DFT results

| crystal | space group | system | method | theoretical band gap [eV] | experiment |
|---|---|---|---|---|---|
| AgAlSiS4 | No. 82 | +1% biaxial strain in the (001) plane, other dimensions held | M06-HF | 9.06 | - |
| In2GaAlP4 | No. 8 | -1.2% biaxial strain in the (100) plane | M06 | 2.30 | unstrained Al0.25Ga0.25In0.5P (alloy, F-43m): band gap 2.25 eV (disordered alloy, at direct-indirect crossover composition) |
| Rb2TaSCl5 | No. 107 | - | PBEsol+SOC | 2.11 | - |
| AlB2N3 | P63mc | -1.5% biaxial strain in the (0001) plane, other dimensions held | GGA-PBEsol | 3.36 | - |